Relaxed structures from a DFT study of these cases:
- an O vacancy with 2 N in place of 2 O beside it near the interface of amorphous Al2O3 on amorphous SiO2
- an O vacancy near the interface of amorphous Al2O3 on amorphous SiO2

They can include metastable forms and reference structures, such as a clean host or a free molecule. Learned potentials proposed many of the starting structures, and made any amorphous part.

A periodic cell (Al52N2O145Si35, charge -1, net moment 1 μB), relaxed in r2SCAN:
234
Lattice="11 0 0 0 11 0 0 0 24.3453" pbc="T T T"
Al 5.436 1.083 0.089
Al 2.475 2.864 0.069
O 0.913 2.054 0.199
O 3.962 8.975 0.233
Si 7.036 7.522 0.291
O 4.116 2.206 0.433
O 3.013 6.135 0.363
Si 8.793 5.267 0.456
Al 5.899 4.914 0.628
O 2.185 10.638 0.614
Al 0.477 0.424 0.829
Al 10.481 2.947 0.807
O 9.655 1.456 1.226
O 7.557 4.452 1.175
O 5.977 6.64 1.207
Al 9.822 7.82 1.205
O 8.062 8.403 1.241
Al 3.706 10.278 1.54
O 1.802 8.173 1.56
O 5.158 0.267 1.691
O 2.53 3.515 1.734
O 9.459 6.128 1.69
Al 2.352 6.507 1.919
Al 4.123 2.957 2.147
O 5.341 4.165 2.092
O 10.836 3.633 2.387
Al 8.533 1.351 2.576
O 10.484 8.593 2.573
O 0.519 10.954 2.566
O 1.145 5.616 2.832
Al 1.213 9.294 2.846
O 7.524 10.919 2.779
Al 7.425 9.174 2.853
O 7.074 2.347 3.031
Al 7.07 4.206 3.044
Al 10.252 5.23 3.034
Al 5.371 6.885 2.96
O 5.827 8.542 2.982
Al 1.481 3.79 3.139
O 3.024 9.993 3.12
O 3.615 6.616 3.229
Al 5.928 0.922 3.261
O 4.368 1.994 3.596
O 8.696 4.49 3.731
O 6.249 5.666 3.938
Al 0.258 0.96 3.976
O 9.576 1.542 3.996
O 1.515 2.156 4.004
O 8.405 8.482 4.112
O 2.811 4.157 4.307
Al 10.197 8.067 4.327
O 10.207 6.333 4.397
O 0.986 8.592 4.448
Al 3.847 10.345 4.646
O 5.54 10.864 4.663
Al 3.061 5.811 4.798
Al 3.102 2.412 4.953
O 0.195 10.954 5.44
O 2.957 0.595 5.541
Al 9.375 2.538 5.46
O 10.698 3.705 5.518
Al 9.177 5.268 5.472
O 3.575 8.843 5.539
Al 6.193 5.984 5.798
Al 7.834 8.242 5.812
O 4.37 5.771 5.92
O 7.941 6.449 5.903
Al 1.892 8.377 5.899
O 8.311 3.745 6.14
O 2.006 6.635 6.09
O 6.06 7.792 6.212
O 9.893 8.498 6.174
O 7.915 10.06 6.161
Al 6.433 0.047 6.266
Al 9.649 10.5 6.431
O 6.522 1.713 6.492
Al 1.578 0.186 6.564
O 3.426 3.061 6.616
O 9.481 1.315 6.709
Al 4.642 8.563 6.918
O 6.082 4.622 7.02
O 10.222 5.763 6.974
Al 7.047 3.176 7.191
Al 10.87 4.169 7.211
O 1.651 9.554 7.21
Al 4.356 4.529 7.33
O 5.465 10.061 7.325
O 1.218 1.523 7.629
Al 10.225 7.38 7.643
O 1.502 4.37 7.748
Al 1.923 6.088 7.859
Al 2.463 2.865 8.177
O 10.066 10.527 8.171
Al 10.469 1.374 8.296
O 10.065 3.154 8.432
O 3.539 5.764 8.524
O 3.816 8.632 8.501
N 0.83 7.389 8.608
O 8.848 8.083 8.581
O 4.339 3.443 8.873
O 8.379 5.462 8.877
O 7.243 3.079 8.976
Al 2.061 8.947 8.961
Al 5.699 9.58 9.055
Al 8.906 9.729 9.245
O 7.298 10.419 9.231
Al 7.755 6.936 9.392
Al 8.814 3.915 9.465
O 6.225 7.907 9.612
O 1.866 2.704 9.833
O 2.155 10.627 9.808
O 5.041 0.029 9.905
Al 5.785 3.506 9.911
O 10.792 1.083 10.127
Al 3.96 5.325 10.266
O 5.758 5.212 10.421
Al 6.723 0.616 10.543
Al 0.694 6.807 10.516
Al 1.474 1.226 10.69
O 8.324 1.4 10.717
O 1.968 8.073 10.712
Al 3.63 10.653 10.808
O 9.454 9.981 10.856
O 9.633 4.101 11.001
Si 9.592 0.536 11.158
Al 1.55 3.963 11.168
O 4.153 6.863 11.223
O 7.797 6.865 11.172
O 10.278 7.449 11.238
O 5.914 2.317 11.254
Al 5.97 6.979 11.301
N 3.325 4.163 11.538
Si 3.14 7.976 11.845
O 2.844 0.832 11.867
O 3.9 9.353 11.879
O 6.59 10.645 11.969
O 0.889 2.528 12.131
O 1.045 5.571 12.079
Si 9.044 7.186 12.2
O 7.535 3.955 12.514
Si 9.093 4.335 12.498
O 10.097 0.805 12.672
Si 6.38 2.893 12.766
O 6.045 7.674 12.931
O 9.243 5.829 13.06
Si 3.623 3.89 13.157
O 2.461 7.484 13.221
Si 10.799 2.129 13.296
O 8.577 8.316 13.257
Si 6.247 0.107 13.441
Si 3.211 0.931 13.48
O 5.221 3.779 13.456
Si 1.718 6.067 13.517
O 9.855 3.387 13.554
O 4.661 0.331 13.722
O 6.85 1.626 13.665
O 3.08 2.484 13.838
Si 7.085 8.377 13.937
O 2.811 5.002 14.06
O 2.164 0.033 14.331
O 6.776 9.925 14.402
O 0.586 6.317 14.633
O 0.287 1.729 14.778
O 7.127 7.609 15.374
Si 1.138 0.552 15.47
O 0.214 10.373 16.05
Si 0.024 6.428 16.129
O 9.781 5.424 16.41
O 10.504 7.929 16.446
O 1.979 1.164 16.696
Si 6.891 7.743 16.951
O 1.2 6.038 17.161
Si 10.752 9.333 17.195
O 5.437 7.128 17.318
O 7.064 9.322 17.43
O 8.208 1.099 17.58
O 1.609 3.519 17.742
O 7.851 6.677 17.707
Si 8.902 5.464 17.772
O 3.114 7.973 17.838
O 8.284 3.943 17.933
O 9.467 9.874 17.996
Si 1.898 1.978 18.067
Si 7.998 10.511 18.091
Si 1.887 5.038 18.209
O 3.472 5.41 18.224
Si 4.208 6.866 18.294
O 0.823 9.136 18.38
Si 8.093 2.448 18.546
O 3.31 1.866 18.86
Si 2.309 8.884 18.883
O 9.848 5.943 19.007
O 3.09 10.277 18.999
O 0.796 1.261 19.06
O 6.598 2.261 19.176
O 7.382 10.761 19.593
O 1.212 5.176 19.689
Si 3.455 0.585 19.845
O 9.144 2.327 19.806
O 4.629 7.105 19.859
Si 6.445 0.974 20.164
O 4.949 0.449 20.334
Si 10.766 5.608 20.295
O 2.317 8.126 20.318
Si 0.84 1.114 20.693
O 2.385 0.76 21.075
O 9.842 4.545 21.095
Si 3.626 7.525 21.075
Si 9.8 2.958 21.161
O 0.361 2.531 21.289
O 10.822 0.059 21.354
O 0.064 6.696 21.425
O 6.813 1.488 21.626
O 4.316 8.723 21.932
O 3.323 6.287 22.042
O 9.886 8.825 22.1
O 9.02 2.469 22.491
Si 0.018 7.774 22.605
Si 10.012 10.349 22.577
Si 7.849 1.404 22.838
O 8.53 10.941 22.812
O 1.486 8.412 22.86
O 2.547 4.035 23.184
Si 4.96 9.279 23.279
O 5.144 10.85 23.276
Si 3.463 5.347 23.356
O 5.031 4.915 23.526
O 6.331 8.461 23.576
O 7.932 6.356 23.912
O 10.759 10.359 24.013
O 10.525 7.312 24.074
O 7.024 1.725 24.189
O 9.851 4.264 24.213
Al 2.135 8.935 24.332

A periodic cell (Al52N2O145Si35, charge -1, net moment 1 μB), relaxed in r2SCAN:
234
Lattice="11 0 0 0 11 0 0 0 24.3453" pbc="T T T"
Al 5.403 1.08 0.096
Al 2.439 2.877 0.056
O 0.881 2.058 0.198
O 3.936 8.959 0.225
Si 6.984 7.508 0.274
O 4.082 2.211 0.419
O 2.966 6.152 0.354
Si 8.753 5.261 0.453
Al 5.861 4.904 0.621
O 2.161 10.623 0.57
Al 0.468 0.408 0.782
Al 10.431 2.936 0.802
O 9.59 1.455 1.204
O 7.518 4.436 1.161
O 5.934 6.625 1.197
Al 9.743 7.828 1.218
O 7.986 8.406 1.225
Al 3.664 10.26 1.529
O 1.738 8.154 1.554
O 5.107 0.259 1.684
O 2.499 3.547 1.709
O 9.411 6.13 1.681
Al 2.301 6.492 1.923
Al 4.08 2.962 2.137
O 5.306 4.161 2.087
O 10.784 3.626 2.378
O 0.464 10.915 2.505
Al 8.477 1.333 2.56
O 10.395 8.591 2.592
O 1.086 5.604 2.82
Al 7.315 9.152 2.849
Al 1.134 9.257 2.85
O 7.459 10.902 2.791
Al 5.305 6.876 2.948
O 5.694 8.555 2.921
O 7.024 2.334 3.031
Al 7.032 4.194 3.036
Al 10.213 5.236 3.027
Al 1.432 3.774 3.118
O 2.943 9.975 3.084
O 3.56 6.578 3.239
Al 5.873 0.906 3.257
O 4.335 1.984 3.574
O 8.652 4.505 3.711
Al 0.227 0.932 3.908
O 1.511 2.101 3.896
O 6.198 5.666 3.933
O 9.546 1.52 3.957
O 8.242 8.376 4.077
O 2.759 4.128 4.292
Al 10.097 8.062 4.346
O 10.159 6.315 4.414
O 0.921 8.554 4.446
Al 3.757 10.28 4.607
O 5.444 10.825 4.646
Al 3.003 5.77 4.823
Al 3.054 2.364 4.899
O 0.133 10.973 5.389
O 2.897 0.544 5.505
Al 9.44 2.465 5.452
O 10.8 3.573 5.48
Al 9.12 5.245 5.46
O 3.481 8.788 5.482
Al 6.157 5.958 5.78
Al 7.838 8.216 5.847
Al 1.798 8.306 5.915
O 4.322 5.739 5.963
O 7.898 6.401 5.965
O 8.326 3.654 6.056
O 1.926 6.559 6.088
O 9.721 8.597 6.051
O 6.006 7.742 6.241
O 7.757 10.037 6.227
Al 6.265 10.966 6.255
Al 9.567 10.415 6.412
Al 1.505 0.14 6.505
O 3.412 3 6.543
O 6.404 1.614 6.57
O 9.428 1.256 6.719
O 6.106 4.537 6.939
Al 4.493 8.376 6.87
O 10.146 5.599 6.975
Al 7.074 3.078 7.101
Al 0.036 4.117 7.125
O 1.458 9.521 7.18
Al 4.383 4.415 7.306
O 5.228 9.951 7.354
O 1.226 1.471 7.61
O 1.62 4.386 7.766
Al 2.097 6.183 7.924
Al 2.526 2.796 8.126
O 3.241 8.001 8.072
Al 10.478 1.314 8.248
Al 9.858 6.782 8.235
O 10.049 10.469 8.163
O 10.189 3.126 8.376
O 3.646 5.574 8.636
O 4.495 3.197 8.713
O 8.555 7.998 8.654
N 0.647 7.178 8.772
O 7.448 3.108 8.877
Al 1.812 8.808 8.866
Al 5.892 9.767 8.955
O 8.674 5.635 9.129
Al 8.924 9.634 9.227
O 7.406 10.572 9.198
Al 8.988 3.911 9.409
Al 7.332 6.731 9.617
Al 5.909 3.46 9.7
O 6.017 8.172 9.704
O 2.042 2.595 9.815
O 2.171 10.419 9.766
O 5.082 0.02 9.914
O 6.041 5.249 9.945
O 10.836 1.04 10.099
Al 4.281 5.452 10.306
Al 6.785 0.636 10.591
Al 0.684 6.691 10.644
Al 1.508 1.194 10.694
O 2.084 7.861 10.74
Al 3.643 10.527 10.723
O 9.462 9.945 10.849
O 8.373 1.381 10.873
Al 1.704 3.967 11.043
O 9.787 4.061 10.956
O 5.966 2.325 11.128
Si 9.664 0.492 11.163
O 7.585 7.239 11.326
O 10.237 7.411 11.274
O 4.482 6.838 11.428
N 3.485 4.25 11.456
Al 5.897 8.101 11.582
O 4.132 9.171 11.716
O 2.853 0.628 11.857
Si 3.241 7.817 11.861
O 6.611 10.506 11.961
O 1.021 2.537 12.075
O 1.105 5.548 12.14
Si 8.983 7.251 12.238
O 7.62 3.926 12.315
Si 9.171 4.322 12.413
O 10.281 0.769 12.643
Si 6.445 2.92 12.628
O 9.16 5.821 12.982
Si 3.743 3.896 13.073
Si 10.919 2.147 13.237
O 2.573 7.433 13.272
O 6.063 8.11 13.31
Si 6.349 0.102 13.443
Si 3.308 0.852 13.445
O 5.342 3.829 13.37
O 8.708 8.341 13.408
O 6.877 1.643 13.516
O 9.919 3.374 13.482
Si 1.787 6.019 13.569
O 4.744 0.193 13.694
O 3.268 2.428 13.675
O 2.883 4.92 14.037
Si 7.299 8.582 14.2
O 2.263 0.036 14.371
O 7.11 10.185 14.529
O 0.431 1.801 14.724
O 0.665 6.274 14.693
Si 1.209 0.602 15.466
O 7.35 7.79 15.598
O 0.221 10.464 16.026
Si 0.056 6.465 16.173
O 10.587 7.995 16.418
O 9.765 5.522 16.451
O 2.036 1.2 16.705
Si 6.944 7.806 17.146
O 1.192 6.063 17.24
Si 10.786 9.406 17.171
O 5.477 7.151 17.351
O 8.229 1.141 17.635
O 7.035 9.374 17.652
O 1.639 3.539 17.755
Si 8.931 5.498 17.846
O 3.131 7.985 17.816
O 7.875 6.715 17.894
O 8.312 3.978 17.963
O 9.481 9.904 17.971
Si 1.928 1.999 18.086
O 3.495 5.427 18.227
Si 8.034 10.571 18.194
Si 1.911 5.05 18.256
Si 4.222 6.887 18.305
O 0.871 9.235 18.343
Si 8.11 2.492 18.596
O 3.327 1.878 18.896
Si 2.339 8.912 18.861
O 0.807 1.279 19.048
O 3.171 10.276 18.991
O 9.919 5.915 19.06
O 6.608 2.317 19.209
O 1.268 5.153 19.75
O 7.471 10.864 19.708
Si 3.484 0.582 19.862
O 9.157 2.364 19.852
O 4.619 7.134 19.87
Si 6.464 1.049 20.226
O 2.294 8.136 20.285
O 4.981 0.478 20.358
Si 10.819 5.584 20.36
Si 0.838 1.091 20.68
O 2.377 0.708 21.063
Si 3.594 7.546 21.075
Si 9.831 2.945 21.221
O 9.892 4.531 21.166
O 10.773 0.047 21.278
O 0.389 2.5 21.315
O 0.089 6.691 21.466
O 6.786 1.612 21.68
O 4.262 8.761 21.918
O 3.297 6.307 22.038
O 9.86 8.821 22.054
O 9.056 2.431 22.544
Si 9.964 10.353 22.517
Si 10.989 7.796 22.616
O 8.467 10.926 22.742
Si 7.837 1.407 22.874
O 1.46 8.428 22.852
O 2.507 4.049 23.168
Si 4.927 9.28 23.272
O 5.134 10.847 23.275
Si 3.424 5.359 23.352
O 4.988 4.917 23.521
O 6.281 8.427 23.537
O 7.893 6.347 23.902
O 10.715 10.404 23.941
O 10.472 7.369 24.083
O 7.012 1.694 24.231
O 9.823 4.271 24.211
Al 2.114 8.906 24.334

A periodic cell (Al52N2O145Si35, charge -3, net moment 1 μB), relaxed in r2SCAN:
234
Lattice="11 0 0 0 11 0 0 0 24.3453" pbc="T T T"
Al 2.295 8.977 0.032
Al 5.447 0.996 0.135
Al 2.525 2.793 0.077
O 0.937 2.04 0.191
Si 7.135 7.468 0.19
O 4.132 8.923 0.25
O 3.119 6.048 0.409
O 4.156 2.136 0.45
Si 8.863 5.243 0.453
O 2.13 10.602 0.527
Al 5.931 4.963 0.679
Al 0.567 0.369 0.791
Al 10.533 2.933 0.829
O 8.148 8.446 1.081
O 9.646 1.499 1.234
O 7.616 4.441 1.158
O 6.131 6.66 1.166
Al 9.89 7.819 1.171
O 1.964 8.132 1.567
O 5.304 0.195 1.727
O 2.573 3.478 1.725
O 9.532 6.129 1.677
Al 4.427 9.676 1.903
Al 2.493 6.49 1.965
Al 4.162 2.91 2.148
O 5.4 4.087 2.067
O 10.907 3.668 2.384
O 10.596 8.6 2.506
Al 8.574 1.353 2.589
O 5.759 8.684 2.622
Al 7.493 9.194 2.65
O 0.6 10.959 2.571
Al 1.368 9.317 2.796
O 7.607 10.905 2.813
O 1.268 5.628 2.913
Al 7.111 4.17 3.021
O 7.119 2.323 3.073
Al 1.544 3.77 3.136
Al 10.289 5.227 3.056
O 3.188 9.878 3.134
Al 5.955 0.924 3.311
O 3.721 6.685 3.308
Al 5.481 7.087 3.472
O 4.407 1.963 3.608
O 8.739 4.484 3.716
O 8.354 8.275 3.815
O 6.309 5.552 3.929
Al 0.309 0.926 4.003
O 9.629 1.518 3.99
O 1.549 2.144 4.01
Al 10.278 8.068 4.231
O 2.887 4.13 4.274
O 10.221 6.324 4.422
O 1.072 8.591 4.401
O 5.512 10.775 4.613
Al 3.001 5.798 4.778
Al 3.828 10.256 4.753
Al 3.121 2.371 4.949
O 6 7.77 5.167
Al 9.347 2.492 5.45
O 10.688 3.638 5.513
Al 9.162 5.248 5.493
Al 7.933 8.205 5.549
O 0.23 10.929 5.468
O 2.941 0.526 5.581
O 3.555 8.72 5.593
Al 6.206 5.836 5.761
O 4.357 5.799 5.864
Al 1.86 8.312 5.922
O 9.779 8.625 5.861
O 7.896 6.447 6.003
O 8.254 3.697 6.096
O 1.888 6.561 6.068
O 7.812 9.974 6.062
Al 6.36 10.949 6.234
O 6.448 1.618 6.428
Al 9.595 10.398 6.364
Al 1.571 0.092 6.627
O 3.351 3.04 6.579
Al 4.937 8.138 6.638
O 9.431 1.236 6.668
O 5.992 4.476 6.913
O 10.171 5.638 7.029
Al 6.994 3.062 7.192
Al 10.863 4.04 7.202
O 5.324 9.861 7.16
Al 4.274 4.546 7.315
O 1.632 9.433 7.303
O 1.181 1.433 7.673
O 1.465 4.313 7.78
Al 1.732 6.053 7.833
O 9.909 10.423 8.145
Al 2.454 2.828 8.199
Al 10.39 1.272 8.272
O 10.069 3.068 8.432
O 3.409 5.966 8.362
Al 9.805 6.752 8.352
O 8.494 7.956 8.687
O 4.102 3.49 8.802
N 0.626 7.211 8.795
O 7.342 2.998 8.88
Al 5.484 9.727 8.929
O 8.634 5.549 9.127
Al 1.796 8.868 9.125
O 7.112 10.557 9.091
Al 4.574 7.048 9.205
O 3.658 8.76 9.177
Al 8.654 9.665 9.174
Al 8.777 3.774 9.474
Al 7.303 6.67 9.537
O 5.757 5.603 9.717
O 4.836 0.161 9.808
O 6.024 8.198 9.847
O 1.868 2.599 9.867
O 1.869 10.535 9.93
O 10.657 1.04 10.116
Al 4.821 4.013 10.318
Al 6.542 0.827 10.406
Al 1.358 1.165 10.733
Al 0.641 6.623 10.674
Al 3.491 10.479 10.699
O 8.184 1.428 10.808
O 9.205 9.96 10.801
O 1.846 7.933 10.905
O 9.573 3.987 11.028
Si 9.441 0.504 11.128
Al 1.687 3.921 11.129
O 5.771 2.599 11.189
O 10.141 7.329 11.198
O 4.302 6.983 11.269
O 7.539 6.991 11.343
N 3.455 4.101 11.597
Al 5.894 7.764 11.615
O 6.386 10.735 11.842
O 2.828 0.731 11.852
Si 3.116 7.903 11.92
O 3.798 9.339 11.982
O 0.875 2.491 12.129
O 1.062 5.492 12.175
Si 8.943 7.16 12.222
O 7.459 4.095 12.533
Si 9.047 4.3 12.499
O 10.053 0.751 12.626
Si 6.321 3.004 12.704
O 9.217 5.803 13.059
Si 3.631 3.795 13.228
Si 10.751 2.083 13.25
O 2.573 7.343 13.336
O 6.017 8.075 13.29
O 8.652 8.316 13.327
Si 6.256 0.193 13.359
Si 3.234 0.812 13.444
O 6.836 1.708 13.521
O 9.777 3.318 13.558
O 5.214 3.788 13.596
Si 1.739 5.975 13.6
O 4.694 0.259 13.807
O 3.108 2.36 13.852
Si 7.264 8.622 14.125
O 2.746 4.841 14.15
O 2.174 10.952 14.343
O 7.08 10.22 14.374
O 0.27 1.677 14.728
O 0.597 6.302 14.699
Si 1.15 0.541 15.441
O 7.329 7.875 15.562
O 0.217 10.393 16.084
Si 0.037 6.454 16.186
O 9.771 5.485 16.489
O 10.53 7.959 16.506
O 1.974 1.183 16.671
Si 6.947 7.85 17.111
O 1.206 6.062 17.227
Si 10.775 9.37 17.242
O 5.487 7.181 17.35
O 7.044 9.412 17.644
O 8.252 1.165 17.66
O 1.657 3.533 17.731
O 3.142 7.985 17.85
Si 8.929 5.529 17.872
O 7.888 6.76 17.858
Si 1.918 1.983 18.047
O 8.287 4.019 18.008
O 9.488 9.913 18.048
Si 1.923 5.042 18.234
O 3.509 5.426 18.217
Si 8.043 10.596 18.214
Si 4.242 6.885 18.311
O 0.859 9.173 18.417
Si 8.112 2.52 18.615
O 3.335 1.851 18.831
Si 2.342 8.884 18.913
O 3.146 10.263 19.038
O 0.813 1.294 19.054
O 9.906 5.964 19.093
O 6.604 2.334 19.209
O 1.264 5.138 19.721
O 7.462 10.885 19.718
Si 3.484 0.599 19.851
O 9.159 2.402 19.868
O 4.654 7.096 19.877
Si 6.462 1.074 20.237
O 4.98 0.498 20.347
O 2.344 8.093 20.326
Si 10.842 5.612 20.369
Si 0.854 1.132 20.692
O 2.403 0.782 21.062
Si 3.649 7.501 21.11
Si 9.834 2.982 21.241
O 9.905 4.571 21.184
O 10.824 0.075 21.315
O 0.395 2.544 21.308
O 0.197 6.709 21.461
O 6.787 1.653 21.679
O 4.332 8.722 21.929
O 3.377 6.256 22.072
O 9.987 8.824 22.072
O 9.056 2.443 22.546
Si 9.99 10.362 22.538
Si 0.143 7.814 22.629
O 8.472 10.921 22.636
Si 7.846 1.397 22.864
O 1.607 8.44 22.899
O 2.644 3.974 23.188
Si 5.068 9.241 23.25
O 5.274 10.804 23.244
Si 3.549 5.29 23.384
O 6.429 8.382 23.435
O 5.124 4.894 23.526
O 8.085 6.33 23.839
O 10.621 10.441 24.002
O 10.639 7.325 24.07
O 7.053 1.639 24.237
O 9.934 4.251 24.216

A periodic cell (Al52N2O145Si35, charge +1, net moment 1 μB), relaxed in r2SCAN:
234
Lattice="11 0 0 0 11 0 0 0 24.3453" pbc="T T T"
Al 2.316 8.5 0.035
Al 5.383 1.034 0.109
Al 2.454 2.874 0.112
O 2.856 6.319 0.243
O 0.96 1.966 0.344
Si 7.07 7.435 0.299
O 4.114 8.781 0.33
O 4.049 2.144 0.484
Si 8.845 5.179 0.49
Al 5.944 4.827 0.624
O 2.28 10.361 0.575
Al 0.738 0.242 0.753
Al 10.458 2.834 0.885
O 7.597 4.377 1.217
O 6 6.559 1.214
Al 9.814 7.763 1.228
O 9.447 1.511 1.258
O 8.055 8.32 1.287
Al 3.755 10.114 1.561
O 5.139 0.2 1.714
O 2.562 3.626 1.749
O 9.5 6.061 1.727
O 1.779 8.03 1.661
Al 2.327 6.369 1.942
O 5.365 4.098 2.095
Al 4.115 2.924 2.17
O 10.842 3.576 2.448
O 0.539 10.871 2.511
Al 8.468 1.298 2.638
O 10.448 8.518 2.623
Al 5.378 6.783 2.947
Al 7.409 9.089 2.889
Al 1.184 9.201 2.859
O 7.49 10.84 2.864
O 1.153 5.557 2.973
O 5.816 8.44 3.034
O 7.021 2.28 3.111
Al 7.071 4.12 3.059
Al 10.244 5.161 3.091
O 2.998 9.889 3.13
Al 1.474 3.71 3.164
O 3.624 6.484 3.206
Al 5.883 0.85 3.277
O 4.325 1.933 3.615
O 8.688 4.422 3.793
Al 0.229 0.859 3.928
O 9.559 1.455 4.042
O 1.496 2.054 3.983
O 6.234 5.576 3.97
O 8.374 8.367 4.168
O 2.787 4.055 4.35
Al 10.161 7.967 4.359
O 10.194 6.233 4.5
O 0.925 8.538 4.49
Al 3.793 10.248 4.645
O 5.477 10.738 4.634
Al 2.986 5.731 4.757
Al 3.056 2.318 4.954
O 0.149 10.882 5.445
Al 9.423 2.385 5.54
Al 9.127 5.16 5.512
O 2.931 0.514 5.565
O 3.529 8.757 5.564
O 10.741 3.54 5.685
Al 6.128 5.885 5.798
O 4.302 5.685 5.903
Al 7.785 8.114 5.852
Al 1.853 8.305 5.908
O 7.876 6.316 5.981
O 1.917 6.552 6.102
O 8.342 3.613 6.195
O 7.87 9.932 6.207
Al 6.4 10.928 6.167
O 6.466 1.601 6.317
O 6.012 7.681 6.293
O 9.817 8.364 6.283
Al 9.618 10.341 6.486
Al 1.534 0.126 6.55
O 3.272 3.009 6.652
O 9.449 1.147 6.801
O 6.002 4.458 7.027
Al 4.592 8.479 6.95
Al 7.003 3.006 7.078
O 10.074 5.623 7.123
O 1.55 9.485 7.216
Al 4.24 4.457 7.261
O 5.4 10.018 7.293
Al 10.744 4.04 7.363
O 1.202 1.399 7.721
Al 1.799 6.042 7.83
Al 10.046 7.248 7.762
O 1.354 4.33 7.995
Al 2.374 2.815 8.24
Al 10.461 1.172 8.345
O 10.054 10.317 8.257
O 3.663 8.471 8.435
O 3.428 5.761 8.465
O 10.048 2.928 8.565
N 0.712 7.276 8.72
O 8.635 7.833 8.758
O 7.159 2.757 8.854
O 4.192 3.429 8.88
Al 2.029 8.937 8.902
Al 5.869 9.807 8.961
O 7.415 10.635 9.11
Al 8.821 9.565 9.31
O 8.43 5.122 9.475
Al 5.794 3.575 9.587
Al 7.446 6.533 9.649
Al 8.836 3.452 9.743
O 6.158 8.232 9.734
O 5.121 0.205 9.793
O 2.239 10.608 9.793
O 5.84 5.326 9.865
O 1.813 2.647 9.954
Al 4.091 5.519 10.089
O 10.863 0.899 10.225
Al 6.81 0.937 10.312
O 8.515 1.694 10.594
Al 0.553 7.07 10.579
Al 1.537 1.095 10.738
O 1.97 8.157 10.708
Al 3.764 10.686 10.694
O 9.209 10.054 10.931
O 5.921 2.551 11.074
O 10.259 4.001 11.093
Si 9.565 0.571 11.197
Al 1.184 3.817 11.214
O 10.099 7.604 11.246
N 3.12 4.344 11.34
O 4.274 6.853 11.319
O 7.51 7.047 11.388
Al 5.86 7.95 11.478
O 4.164 9.252 11.596
O 6.751 0.046 11.841
Si 3.178 7.995 11.771
O 2.97 0.757 11.855
O 1.096 5.753 11.862
O 7.843 3.931 12.061
O 0.983 2.378 12.328
Si 8.905 7.28 12.251
Si 9.361 4.364 12.448
Si 6.486 3.177 12.502
O 9.929 0.879 12.739
Si 3.747 4.043 12.967
O 5.362 4.248 13.001
O 9.288 5.867 12.955
O 6.023 8.353 13.137
O 2.462 7.623 13.164
Si 6.423 0.409 13.357
Si 3.4 0.992 13.443
Si 10.784 2.076 13.426
Si 1.7 6.197 13.398
O 8.643 8.387 13.376
O 6.781 2.008 13.565
O 3.468 2.595 13.618
O 9.948 3.442 13.627
O 4.822 0.312 13.657
O 2.841 5.105 13.79
Si 7.229 8.782 14.098
O 2.322 0.245 14.363
O 7.187 10.402 14.362
O 0.582 6.311 14.523
O 0.24 1.645 14.887
O 7.16 7.962 15.466
Si 1.264 0.588 15.555
Si 0.021 6.462 16.062
O 0.49 10.297 16.076
O 10.514 7.971 16.335
O 9.769 5.477 16.352
O 2.051 1.283 16.749
O 1.234 6.088 17.042
Si 6.902 7.902 17.047
Si 10.801 9.324 17.176
O 5.449 7.25 17.314
O 8.218 1.209 17.58
O 7.048 9.451 17.572
O 1.655 3.619 17.725
Si 8.899 5.535 17.741
O 7.872 6.773 17.671
O 9.501 9.986 17.84
O 8.248 4.035 17.912
O 3.133 8.102 17.873
Si 1.936 2.097 18.129
Si 8.054 10.635 18.123
Si 1.908 5.147 18.167
O 3.488 5.524 18.163
Si 4.221 6.975 18.294
O 0.745 9.009 18.435
Si 8.073 2.545 18.56
O 3.346 1.962 18.912
O 9.872 6.012 18.944
Si 2.259 8.932 18.939
O 2.881 10.401 19.042
O 0.808 1.429 19.113
O 6.582 2.321 19.188
O 1.23 5.317 19.635
O 7.508 10.887 19.648
O 9.139 2.439 19.799
Si 3.44 0.655 19.875
O 4.655 7.151 19.857
O 4.964 0.372 20.209
Si 6.434 1.015 20.161
Si 10.773 5.711 20.258
O 2.34 8.161 20.356
Si 0.841 1.208 20.745
O 2.408 0.911 21.127
O 9.871 4.64 21.059
Si 3.638 7.511 21.079
Si 9.744 3.062 21.18
O 10.862 0.065 21.309
O 0.274 2.56 21.414
O 0.036 6.808 21.379
O 6.665 1.517 21.652
O 3.315 6.221 21.973
O 4.32 8.639 22.018
O 9.854 8.892 22.133
O 8.827 2.666 22.45
Si 10 10.434 22.55
Si 10.986 7.829 22.616
O 8.537 0.091 22.736
Si 7.761 1.502 22.823
O 1.476 8.382 22.911
O 2.466 4.059 23.245
Si 3.397 5.362 23.338
Si 5.028 9.184 23.334
O 5.136 10.758 23.338
O 4.936 4.912 23.616
O 6.422 8.384 23.555
O 7.958 6.25 23.944
O 10.722 10.464 23.983
O 10.478 7.312 24.069
O 6.917 1.773 24.178
O 9.934 4.196 24.272
